First-principles data

Crystal & Symmetry & System & Functional & Remark & Result \\
\hline
hexagonal niobium nitride & P-6m2, no. 187 & substitutional Re impurity at the Nb site (Re_Nb), rich limits from the elemental reference phases or the onset of spontaneous vacancy formation, neglecting secondary compound phases & optB86b-vdW on r2SCAN geometries & not checked against measurements & solution energy of Re under Nb-rich conditions, relative to bulk Re 2.74 eV; solution energy of Re under N-rich conditions, relative to bulk Re 0.07 eV \\
pre-reactive complex of the abstraction CoCl2 + SiCl3 → CoCl + SiCl4 in the gas phase & - & spin multiplicity 3 & PBE0-D3(BJ)//ωB97X-D3(BJ) & not checked against measurements & relative enthalpy at 298 K (vs. separated reactants) -112.5 kJ/mol \\
a-Si3N4 surface model with NH2 and NH terminations (areal densities of 4.3 and 4.3 nm⁻², respectively) & - & band of the antisymmetric N-H stretch of NH2 bonded to Si (the higher in wavenumber of 2 such; one mode per cell) at the reacting site after the step N-H* + SiMe3(NMe2) → N-SiMe3* + HNMe2, cell area 1.2 nm² & GGA-PBEsol & such values missed their lab check in r2SCAN+rVV10; one small patch, and a learned potential made the glass; the product may have lower forms & wave number (harmonic) 3487 cm^-1 \\
Ge–O bond hydrolysis of GeH3-OH in water & - & 3 additional explicit water molecules, pure water, associative mechanism & ωB97M-V/C-PCM//B3LYP-D4 & this method missed its lab check & Δ‡G at 25 °C (greatest increase from the reactants or any preceding local minimum) 102.7 kJ/mol; log10 k (Eyring, per bond, k in s⁻¹, 25 °C, pure water) -5.2 \\
c-silicon & - & S–Te defect pair (S_Si–Te_Si), charge +1, spin 1/2, about Cs symmetry, nucleus: Te with 3 Si at 2.56 to 2.57 Å, part of the defect, 4.04 Å from the atom with the most spin & DD-PBE0 on HSE06 geometries & probably depends on the cell's size; sensitive to the k-mesh & N↑ − N↓ in the atom's Voronoi cell 0.013 electrons \\
alpha-aluminium fluoride & - & interstitial Ar (Ar_i), atoms exchanged with reservoirs of the pure elements & HSE06 hybrid DFT & a lower state may be missing; not checked against measurements & midgap formation energy 3.90 eV; defect charge state q (E_F at midgap) 0.00 e; formation energy at the VBM for charge state +1 2.74 eV; formation energy at the VBM for charge state 0 3.90 eV \\
non-crystalline In-Ga oxide of metal composition In:Ga = 2:1 & - & O atom (bonded to 4 In; 2.24 Å from the defect) at interstitial H (charge +1; as a hydroxyl; nearest metals In at 2.5 Å, In at 2.5 Å, In at 2.6 Å, In at 2.9 Å and Ga at 3.0 Å) & HSE06 on r2SCAN geometries & such values missed their lab check; a learned potential made the glass & oxygen-17 quadrupolar coupling C_Q -2.76 MHz \\
glassy Ga2O3 & - & O atom (bonded to 3 Ga; 2.57 Å from the defect) at interstitial H (charge -1; as a hydroxyl; nearest metals Ga at 2.5 Å, Ga at 2.6 Å, Ga at 2.9 Å, Ga at 3.2 Å and Ga at 3.2 Å) & r2SCAN meta-GGA & such values missed their lab check; a learned potential made the glass; it may ionize in a larger cell; metals trap two of the electrons & oxygen-17 quadrupolar coupling C_Q 5.52 MHz; quadrupolar asymmetry parameter η_Q 0.59 \\
wurtzite aluminum nitride & - & Ga–S defect pair (Ga_Al–S_N), charge 0, spin 1/2, about Cs symmetry, nucleus: Ga with 3 N at 1.96 to 1.97 Å, 1 S at 2.36 Å and 1 Al at 2.63 Å, part of the defect and with the most spin & DD-PBE0 on HSE06 geometries & - & ⁶⁹Ga quadrupolar coupling constant C_Q 10.2 MHz; N↑ − N↓ in the atom's Voronoi cell 0.294 electrons \\
α-cristobalite SiO2(101) with 4.9 single silanols per nm² & - & band of the bend of OH bonded to Ga (one mode per cell) at the reacting site after the step Ga-O-H* + HfCl4 → Ga-O-HfCl3* + HCl (earlier: GaMe3 binds at O-H and loses Me as CH4, then H2O replaces the grafted group's Me with OH, releasing CH4 (twice)), 1.6 nm² cell & GGA-PBEsol & such values missed their lab check in r2SCAN+rVV10; another conformer than in r2SCAN+rVV10; the product may have lower forms & wave number (harmonic) 883 cm^-1 \\
Sn on Zn's site with added H near the interface of amorphous Al2O3 on ZnO(11-20) & - & ZnO side of interface 1, d = 2.3 Å & r2SCAN meta-GGA & one site in one model; shallow levels aren't counted & equilibrium defect charge state across the full band gap of ZnO 3 e \\
gaseous V(NMe2)2 & - & name: bis(dimethylamido)vanadium & CCSD(T)//ωB97X-D3(BJ) & not checked against measurements; a ground state's spin is unsure & adiabatic electron affinity (EA_a) 0.30 eV; anion vertical detachment energy 0.88 eV \\
monoclinic hafnia & P21/c, no. 14 & Ta–H defect pair (Ta_Hf–H_i), charge +1, spin 1/2, about C1 symmetry, nucleus: Hf with 7 O at 2.04 to 2.24 Å, 3.53 Å from the atom with the most spin & PBEsol on HSE06 geometries & this charge is never the stable one & N↑ − N↓ in the atom's Voronoi cell 0.009 electrons \\
germanium-I & - & substitutional Cu atom (Cu_Ge), S = 1/2 center of roughly Cs symmetry in charge state 0, lattice constants from experiment & HSE06 hybrid DFT & probably depends on the cell's size; sensitive to the k-mesh & spin population summed over all Cu atoms 0.14 electrons; spin population summed over all Ge atoms 0.86 electrons \\
the gas-phase dissociative ionization e⁻ + SeCl(NHtBu) → Se(NHtBu)⁺ + Cl + 2 e⁻ & - & - & r2SCAN-D4//ωB97X-D3(BJ) & not checked against measurements & 0 K thermochemical threshold energy 10.33 eV \\
wurtzite CdSe (P63mc) with Cl on 2.78% of the Se sites (4.9×10²⁰ cm⁻³) & - & periodic array of neutral dopants, at the undoped r2SCAN+rVV10 lattice & r2SCAN meta-GGA & not checked against measurements & SOC correction to E_F − E_C in a rigid-band model of the pristine host at equal electron density 0.002 eV \\
zinc-blende Si0.5Ge0.5 & - & substitutional vanadium impurity at the Si site, an ordered alloy, charge -1, spin 1, about Td symmetry, nucleus: Si with 4 Ge at 2.39 to 2.40 Å, 7.87 Å from the atom with the most spin, mean of 12 alike & HSE06 hybrid DFT & - & N↑ − N↓ in the atom's Voronoi cell -0.003 electrons; site-projected net spin of p character (PAW sphere) -0.001 electrons \\
cubic cobalt monosilicide & P213, no. 198 & free-standing (110) nanofilm (thickness 0.62 nm), 12 atomic planes, Si termination top and bottom (cut 0.58 Å above the next Co/Si plane), top face with an ordered Cl layer of 3.7 nm⁻², 300 K, I ∥ [1-10] & PBEsol on rescaled r2SCAN geometries & not checked against measurements; functionals differ widely on its moments & ballistic electrical conductance per unit width with a rigid -0.2 eV shift of the Fermi level 1.51 G₀/nm; ballistic electrical conductance per unit width with a rigid -0.1 eV shift of the Fermi level 2.54 G₀/nm; ballistic electrical conductance per unit width with a rigid +0.1 eV shift of the Fermi level 3.69 G₀/nm; ballistic electrical conductance per unit width with a rigid +0.2 eV shift of the Fermi level 3.00 G₀/nm \\
ordered Hf0.5Zr0.5O2 & P21, no. 4 & substitutional Rh impurity at the Zr site (Rh_Zr), ordered alloy & G0W0@r2SCAN + r2SCAN relaxation energies & less sure for a partly filled d or f shell; the host's gap may be too narrow; not converged with the cell's size; not checked against measurements & (0/−) thermodynamic transition level above the valence band edge 2.09 eV; (−/2−) thermodynamic transition level above the valence band edge 3.66 eV; (2−/3−) thermodynamic transition level above the valence band edge 4.18 eV \\
near-interface Si dangling bond with one Ge and two Si back-bonds at SiO2-covered Si0.75Ge0.25(110) strained to Si & - & 0.8 Å into the Si0.75Ge0.25 from interface 2, total charge 0, reaction: Si-H → bare Si + H in a nearby bond & r2SCAN meta-GGA & one path at one site in one model; the climb out of an intermediate well exceeds this barrier; more than one step, with one saddle converged; the products have a lower arrangement; the same calculation in HSE06 missed its lab check & barrier height for the reverse reaction 0.60 eV \\
ionization equilibrium [Fe(C5H7O2)(H2O)4]⁺ ⇌ H⁺ + [Fe(C5H7O2)(OH)(H2O)2] + H2O in aqueous media & - & ligand, in any protonation state: acetylacetonate & PBE0-D3(BJ)/SMD//B3LYP-D4 with no outer waters and a literature proton hydration energy & the same calculation in ωB97M-V/SMD missed its lab check; the method's mean absolute error on like measurements is 4.1 log units & acid dissociation constant (pKa) at 25 °C 11.7 \\
adsorbed Ir(C2H4)2(acac) on iridium (211) carrying 7.7 O adatoms/nm² & - & 1.82 nm² cell, acac: acetylacetonate & RPBE//rev-vdW-DF2 & the same calculation in rev-vdW-DF2 missed its lab check on clean surfaces; it may split as it lands & ΔE_ads relative to the clean surface (positive = weaker adsorption) 0.58 eV \\
gas-phase dissociative ionization e⁻ + Pd(OH)(hfac) → Pd(OH)⁺ + hfac + 2 e⁻ & - & hfac: hexafluoroacetylacetonato & PBE0-D3(BJ)//ωB97X-D3(BJ) & not checked against measurements & 0 K thermochemical threshold energy 11.86 eV \\
reaction Ru(hfac)2(CO)2* + H* → Ru(hfac)(CO)2* + Hhfac* on Ru(0001) precovered with 5.0 H per nm² & - & 1.59 nm² cell, Hhfac: hexafluoroacetylacetone (enol), hfac: hexafluoroacetylacetonate & RPBE//rev-vdW-DF2 & the layer rearranges into a higher form than its reference, and a lower one may exist; the search may have missed a lower arrangement of the layer; DFT didn't follow the whole path; the clean surface's cell may differ in width; the clean surface's value is doubtful & ΔE_a,app (covered − clean), with gas-phase reference states -0.42 eV \\